DFT results

According to GGA-PBEsol, chalcopyrite copper aluminium ditelluride (at 1 gigapascals) has a unit-cell edge length a of 5.965 Å, a lattice parameter c of 11.88 Å, a density of 5.432 g cm⁻³, a mean nearest-neighbor separation of 2.558 Å, a distance from tellurium to the closest atom in its first coordination shell of 2.536 Å and a first-shell Te bond distance (max.) of 2.624 Å. In experiments on CuAlTe2 (chalcopyrite, I-42d) at ambient pressure, a = 5.976, c = 11.8 Å (298 K) and the density is 5.47 g/cm³ (298 K).
At the r²SCAN+rVV10+SOC level, Ba2SrPbPt2O6 (space group Cm, monoclinic) shows a calculated band-gap energy of 0.59 eV.
At the GGA-PBEsol level, hexagonal Pd2Ge shows a formation energy per atom of -0.58 eV atom⁻¹.
According to r²SCAN+D3(BJ), SrO (space group P63/mmc) (started as wurtzite) (remark: doubtful: it includes the strain energy of another functional's geometry) has an E − E_rocksalt of 108.7 meV/atom.
According to DFT-LDA, LiSnAs (space group P3m1, trigonal) has a mean density of states in a window of roughly ±0.2 eV centred on E_F of 0.163 states/eV per atom and a Fermi-surface average of v_F of 4.110 10⁵ m/s.
At the HSE level, hexagonal Na3Sb (space group P63/mmc) shows a calculated band-gap energy of 1.09 eV. Experimentally, Na3Sb (P63/mmc) has a band gap of 1.1 eV (α).
According to AM05, LaO2 (space group C2/m, monoclinic) has a calculated minimum direct band gap of 3.567 eV.
According to GGA-PBEsol, DyIrSi3 (space group I4mm, tetragonal) (-1% uniaxial deformation along [100]) has a lattice parameter c of 9.830 Å, a density of 8.733 g cm⁻³, a mean nearest-neighbor separation of 2.471 Å, a distance from iridium to the closest atom in its first coordination shell of 2.319 Å, a first-shell Ir bond distance (max.) of 2.351 Å and a strain averaged over the two transverse directions of 0.268 %.
At the rVV10 level, Pb2TeCl2 (space group R-3m, rhombohedral) shows an electron effective mass of 0.23 mₑ.
According to GGA-PBEsol, TiV2Ru (space group F-43m, cubic) has a formation energy per atom of -0.29 eV atom⁻¹.
At the PBEsol+DMFT level, MnP-type vanadium(II) sulfide (under biaxial strain of +1% in the (001) plane) shows a largest local d moment surviving at long times in the paramagnet of 0.411 μ_B, a maximum equal-time d-shell moment of 1.892 μ_B and a quasiparticle mass renormalization of 1.505.
At the GGA-PBEsol level, BaLa2TiO6 (space group C2/m) (remark: without LO-TO splitting) shows a highest phonon wavenumber at q = 0 (without LO–TO splitting) of 652 1/cm.